{"formula": "α-AlF3(01-12) at its fivefold-coordinated site", "case": "reaction AlCl2* + F* + HCl(g) → AlCl3* + HF(g) at a top Al atom (originally bonded to 5 F), in-plane supercell area: 1.92 nm2", "xc": "ωB97M-V//r2SCAN+rVV10", "remark": "not checked against measurements; a state may be metastable", "reaction energy of the ligand's uptake [eV]": 1.68}
{"formula": "a-HfO2 with an areal fluorine density of 6.7×10¹⁴ cm⁻²", "case": "reaction Hf(C2H5)* + F* + Zn(C2H5)2(g) → Hf(C2H5)2* + ZnF(C2H5)(g) at a top Hf atom (originally bonded to 5 F and 1 O), in-plane supercell area: 1.19 nm2", "xc": "r2SCAN+rVV10", "remark": "not checked against measurements; a state may be metastable; one patch of a glass that a learned potential made; the surface is metastable, as it has a lower form", "reaction energy of the ligand's uptake [eV]": 1.39}
{"formula": "a-Al2O3 with an areal fluorine density of 7.2×10¹⁴ cm⁻²", "case": "reaction Al(CH3)* + F* + CH4(g) → Al(CH3)2* + HF(g) at a top Al atom (originally bonded to 2 O and 2 F), in-plane supercell area: 1.11 nm2", "xc": "ωB97M-V//r2SCAN+rVV10", "remark": "not checked against measurements; a state may be metastable; one patch of a glass that a learned potential made; the surface is metastable, as it has a lower form", "reaction energy of the ligand's uptake [eV]": 2.40}
{"formula": "β-ZrF4 (100) facet", "case": "reaction Zr(CH3)3* + F* + Al(CH3)3(g) → Zr(CH3)4* + AlF(CH3)2(g) at a top Zr atom (originally bonded to 6 F), in-plane supercell area: 1.54 nm2", "xc": "rev-vdW-DF2//r2SCAN+rVV10", "remark": "not checked against measurements", "reaction energy of the ligand's uptake [eV]": 0.86}
{"formula": "β-ZrF4(100) with one added ZrF4 unit", "case": "reaction Zr* + F* + Ga(NMe2)3(g) → Zr(NMe2)* + GaF(NMe2)2(g) at the added Zr atom (originally bonded to 6 F), in-plane supercell area: 1.54 nm2", "xc": "rev-vdW-DF2//r2SCAN+rVV10", "remark": "not checked against measurements", "reaction energy of the ligand's uptake [eV]": 0.04}
{"formula": "amorphous HfF4", "case": "reaction Hf* + F* + Hacac(g) → Hf(acac)* + HF(g) at a top Hf atom (originally bonded to 6 F), 1.39 nm² cell", "xc": "RPBE//r2SCAN+rVV10", "remark": "not checked against measurements; one site of one small amorphous model", "reaction energy of the ligand's uptake [eV]": -0.19}